[RPA@PBEsol] Sn2NbTe4 [C2/m] (remark: doubtful: it includes the strain energy of another functional's geometry): formation enthalpy = -0.21 eV per atom
[r2SCAN meta-GGA] trigonal BaIrRhO6 [No. 163]: formation enthalpy = -1.40 eV per atom
[DFT-LDA] Ba5SSe4 [Immm] (remark: doubtful: it includes the strain energy of another functional's geometry): formation enthalpy = -2.08 eV per atom
[HSE06 hybrid DFT] orthorhombic BaY2Hg4 [No. 71]: formation enthalpy = -0.55 eV per atom
[DFT (PBEsol)] tetragonal TaTiRu3Co3 [No. 115]: formation enthalpy = -0.22 eV per atom
[r2SCAN meta-GGA] orthorhombic Cs2BaTe2 [No. 72]: formation enthalpy = -1.48 eV per atom
[SCAN] trigonal In2AlAs2Sb [No. 164] (remark: doubtful: it includes the strain energy of another functional's geometry): formation enthalpy = -0.10 eV per atom
[DFT (PBEsol)] monoclinic Sr2Ni6Sn [No. 12]: formation enthalpy = -0.03 eV per atom
[r2SCAN meta-GGA] monoclinic BaSnCuSe3 [No. 11]: formation enthalpy = -0.99 eV per atom
[MS-B86bl] cubic V3GaC [No. 221] (remark: doubtful): formation enthalpy = -0.32 eV per atom
[MS-B86bl] hexagonal Y3NiZn2Al3 [No. 189]: formation enthalpy = -0.55 eV per atom
[HSE06 hybrid DFT] orthorhombic Li2SnTe3 [No. 44]: formation enthalpy = -0.68 eV per atom